Simulation summary

[r2SCAN on r2SCAN+rVV10 geometries] a-SiOC (9 at.% C, H-free, Si42C10O64 supercell), one HF molecule, at one cell's limiting aperture, a ring window of 9 Si and 9 O atoms, centered 2.42 Å from the closest atom of the undeformed glass, nearest contact H–O 1.57 Å (remark: not checked against measurements; the glass is a bond-switching model; for the intact gas, which may also react with the glass): overall permeation barrier along the optimal minimum-energy path (MEP) through the glass, referenced to the isolated gas species = -0.08 eV, diffusion barrier (highest point on the lowest-barrier path through the glass, relative to the lowest-energy site) = 0.39 eV
[rev-vdW-DF2 on r2SCAN+rVV10 geometries] carbon-doped oxide (SiCOH) with two CH3 for every three Si (amorphous Si27C18O45H54 model), one CO molecule (remark: not checked against measurements; the glass is a bond-switching model; in some cells a lower path may be missing, or the top is approximate, as no saddle converged, or one of the path's saddles is unconfirmed, so the barrier may be too low): permeation energy barrier ΔE_perm (top of the easiest pathway through the glass, with the free gas as zero), median value for 5 cells = 0.24 eV, median diffusion barrier over 5 cells (highest point on the lowest-barrier path through the glass, relative to the lowest-energy site) = 0.46 eV
[r2SCAN on r2SCAN+rVV10 geometries] low-density non-crystalline SiO2, one H2 molecule, at one cell's limiting aperture, a ring window of 9 Si and 9 O atoms, centered 2.68 Å from the closest atom of the undeformed glass, nearest contact H–O 2.52 Å (remark: not checked against measurements; the glass is a bond-switching model; one of the path's saddles is unconfirmed, so the barrier may be too low): overall permeation barrier along the optimal minimum-energy path (MEP) through the glass, referenced to the isolated gas species = 0.05 eV, diffusion barrier (highest point on the lowest-barrier path through the glass, relative to the lowest-energy site) = 0.09 eV
[r2SCAN on r2SCAN+rVV10 geometries] organosilicate glass (SiCOH) with one methyl group to three Si (modelled as Si30C10O55H30), one CH4 molecule (remark: not checked against measurements; the glass is a bond-switching model; in some cells a lower path may be missing): permeation energy barrier ΔE_perm (top of the easiest pathway through the glass, with the free gas as zero), median value for 5 cells = 0.78 eV, median diffusion barrier over 5 cells (highest point on the lowest-barrier path through the glass, relative to the lowest-energy site) = 0.90 eV
[PBE0-D3(BJ) on r2SCAN+rVV10 geometries] organosilicate glass (SiCOH) with CH2 as a quarter of its bridges (modelled as Si32C16O48H32), one H2 molecule, at one cell's bottleneck, in a ring of 9 Si, 1 C and 8 O atoms, centred 2.17 Å from the nearest atom of the undisturbed glass, closest contact H to H 2.06 Å (remark: not checked against measurements; the glass is a bond-switching model): overall permeation barrier along the optimal minimum-energy path (MEP) through the glass, referenced to the isolated gas species = 0.29 eV, diffusion barrier (highest point on the lowest-barrier path through the glass, relative to the lowest-energy site) = 0.45 eV
[rev-vdW-DF2 on r2SCAN+rVV10 geometries] amorphous SiN:H containing 20 at.% hydrogen (modeled as Si44N62H26), one NH3 molecule, at one cell's limiting aperture, a ring window of 8 Si and 8 N atoms, centered 1.26 Å from the closest atom of the undeformed glass, nearest contact H–N 1.48 Å (remark: not checked against measurements; the glass is a bond-switching model; for the intact gas, which may also react with the glass): overall permeation barrier along the optimal minimum-energy path (MEP) through the glass, referenced to the isolated gas species = 1.81 eV, diffusion barrier (highest point on the lowest-barrier path through the glass, relative to the lowest-energy site) = 2.88 eV
[r2SCAN+rVV10] organosilicate glass (SiCOH) with one methyl group to each Si (modelled as Si22C22O33H66), one Ar atom, at one cell's bottleneck, centred 2.17 Å from the nearest atom of the undisturbed glass, closest contact Ar to H 2.64 Å (remark: not checked against measurements; the glass is a bond-switching model): overall permeation barrier along the optimal minimum-energy path (MEP) through the glass, referenced to the isolated gas species = 0.26 eV, diffusion barrier (highest point on the lowest-barrier path through the glass, relative to the lowest-energy site) = 0.48 eV, permeation-barrier zero-point correction ΔE_ZPE = 0.01 eV
[rev-vdW-DF2 on r2SCAN+rVV10 geometries] Si28B6P4O75 model of BPSG with three B and two P for every 14 Si, one N2 molecule, at the bottleneck of one simulation cell, in a ring of 4 Si, 1 B, 2 P and 7 O atoms, centered 1.9 Å from the nearest atom of the unperturbed glass, shortest contact N–O 2.45 Å (remark: not checked against measurements; the glass is a bond-switching model): overall permeation barrier along the optimal minimum-energy path (MEP) through the glass, referenced to the isolated gas species = 1.50 eV, diffusion barrier (highest point on the lowest-barrier path through the glass, relative to the lowest-energy site) = 1.77 eV
[r2SCAN on r2SCAN+rVV10 geometries] hydrogenated amorphous silicon carbonitride (SiCN:H) with 39% H (modelled as Si36N22C28H54), one Xe atom, at one cell's bottleneck, centred 2.03 Å from the nearest atom of the undisturbed glass, closest contact Xe to H 2.32 Å (remark: not checked against measurements; the glass is a bond-switching model): overall permeation barrier along the optimal minimum-energy path (MEP) through the glass, referenced to the isolated gas species = 1.91 eV, diffusion barrier (highest point on the lowest-barrier path through the glass, relative to the lowest-energy site) = 1.30 eV
[PBE0-D3(BJ) on r2SCAN+rVV10 geometries] hydrogenated amorphous silicon carbonitride (a-SiCN:H, 21 at.% H, Si46N32C26H28 cell), one CO molecule (remark: not checked against measurements; the glass is a bond-switching model; for the intact gas, which may also react with the glass; may be too low, as a cell with no path isn't counted; in some cells the gas reacts beyond the saddle): permeation energy barrier ΔE_perm (top of the easiest pathway through the glass, with the free gas as zero), median value for 3 cells = 1.25 eV
[r2SCAN+rVV10] amorphous sp²-bonded BN, one Kr atom, at one cell's bottleneck, in a ring of 8 B and 8 N atoms, centred 2.02 Å from the nearest atom of the undisturbed glass, closest contact Kr to B 2.48 Å (remark: not checked against measurements; the glass is a bond-switching model): overall permeation barrier along the optimal minimum-energy path (MEP) through the glass, referenced to the isolated gas species = 2.72 eV, diffusion barrier (highest point on the lowest-barrier path through the glass, relative to the lowest-energy site) = 2.44 eV, permeation-barrier zero-point correction ΔE_ZPE = 0.02 eV
[r2SCAN+rVV10] amorphous SiO2 with one OH group per six Si atoms (Si36O75H6 model), one NH3 molecule (remark: not checked against measurements; the glass is a bond-switching model; in some cells what the saddle joins is unconfirmed, or the barrier is only a lower bound for its path, or a lower path may be missing, or one of the path's saddles is unconfirmed, so the barrier may be too low): permeation energy barrier ΔE_perm (top of the easiest pathway through the glass, with the free gas as zero), median value for 5 cells = 0.23 eV, median ZPE-corrected permeation barrier over 5 cells, from the free gas to the highest point of the easiest path through the amorphous network = 0.40 eV, median diffusion barrier over 5 cells (highest point on the lowest-barrier path through the glass, relative to the lowest-energy site) = 1.02 eV, E_top − E_site for diffusion, ZPE included (highest point of the easiest path through the glass above the lowest-energy site, 5-cell median) = 1.08 eV
[PBE0-D3(BJ) on r2SCAN+rVV10 geometries] Al3O3N in the amorphous state, one H2 molecule, at the migration bottleneck of one glass model, inside a ring with 5 Al, 1 N and 4 O members, centred 1.87 Å from the nearest atom before gas insertion, tightest contact 2.02 Å from guest H to host O (remark: not checked against measurements; a learned potential made the glass; bonds of the glass change; for the intact gas, which may also react with the glass): overall permeation barrier along the optimal minimum-energy path (MEP) through the glass, referenced to the isolated gas species = 1.57 eV, diffusion barrier (highest point on the lowest-barrier path through the glass, relative to the lowest-energy site) = 1.10 eV
[rev-vdW-DF2 on r2SCAN+rVV10 geometries] Si32P4O74 supercell representing PSG with Si/P = 8, one CH4 molecule, at the migration bottleneck of one glass model, inside a ring with 9 Si, 1 P and 10 O members, centred 2.12 Å from the nearest atom before gas insertion, tightest contact 2.07 Å from guest H to host O (remark: not checked against measurements; the glass is a bond-switching model): overall permeation barrier along the optimal minimum-energy path (MEP) through the glass, referenced to the isolated gas species = 1.42 eV, diffusion barrier (highest point on the lowest-barrier path through the glass, relative to the lowest-energy site) = 1.76 eV
[PBE0-D3(BJ) on r2SCAN+rVV10 geometries] hydrogenated amorphous silicon carbide (SiC:H) with 42% H (modelled as Si40C44H60), one He atom, at one cell's bottleneck, centred 1.22 Å from the nearest atom of the undisturbed glass, closest contact He to H 2.04 Å (remark: not checked against measurements; the glass is a bond-switching model): overall permeation barrier along the optimal minimum-energy path (MEP) through the glass, referenced to the isolated gas species = 0.24 eV, diffusion barrier (highest point on the lowest-barrier path through the glass, relative to the lowest-energy site) = 0.28 eV
[rev-vdW-DF2 on r2SCAN+rVV10 geometries] HfSiO4 in the amorphous state, one Ar atom, at the migration bottleneck of one glass model, inside a ring with 3 Hf, 2 Si and 5 O members, centred 2.04 Å from the nearest atom before gas insertion, tightest contact 2.58 Å from guest Ar to host O (remark: not checked against measurements; a learned potential made the glass): overall permeation barrier along the optimal minimum-energy path (MEP) through the glass, referenced to the isolated gas species = 2.36 eV, diffusion barrier (highest point on the lowest-barrier path through the glass, relative to the lowest-energy site) = 2.22 eV